strontium nickel platinum silicide (Sr2NiPt3Si4) (P-4m2)
functional: r2SCAN
elastic constant C33: 169.3 GPa
elastic constant C44: 64.39 GPa
Poisson's ratio (Hill average): 0.334
longitudinal speed of sound in a polycrystal: 4.537 km/s
transverse speed of sound in a polycrystal: 2.264 km/s
elastic Debye temperature: 289.2 K

iridium nickel phosphide (IrNiP) (P4/nmm)
functional: r2SCAN
elastic constant C33: 477.0 GPa
elastic constant C44: 69.15 GPa
Poisson's ratio (Hill average): 0.357
longitudinal speed of sound in a polycrystal: 5.321 km/s
transverse speed of sound in a polycrystal: 2.509 km/s
elastic Debye temperature: 366.4 K

strontium iridium germanide (Sr2IrGe) (R3m)
functional: HSE06
elastic constant C33: 28.36 GPa
elastic constant C44: 2.29 GPa
Poisson's ratio (Hill average): 0.332

CoNi2In intermetallic (P4/mmm)
functional: PBEsol
elastic constant C33: 185.5 GPa
elastic constant C44: 95.18 GPa
largest spin moment on one atom: 1.627 μB